DFT results

Crystal	System	Theory	Remark	Difference in the proposed energy profile's maximum, precovered minus clean surface, with the gas phase as energy zero [eV]
decomposition of SiH2I2* to SiHI2* + H* over silicon-terminated CoSi2(111) with preadsorbed cobalt (5.4 atoms/nm²)	A = 1.12 nm²	r²SCAN+rVV10//rev-vdW-DF2	the same calculation in rev-vdW-DF2 missed its lab check on clean surfaces' barriers; may include the slab's own magnetism; no saddle was found on the path; it binds differently on the clean surface; the clean surface's value is doubtful	-2.56
reaction Ir(cod)(Cp)* → Ir(Cp)* + cod* on Ir(211) precovered with 7.7 CO per nm²	1.82 nm² cell, cod: 1,5-cyclooctadiene	rev-vdW-DF2	this method missed its lab check on clean surfaces' barriers; the barrier may be too high, as the path starts above the reactants' lowest state; the clean surface was searched harder than the layer; no saddle was found on the path; it binds differently on the clean surface; the clean surface's value is doubtful	3.40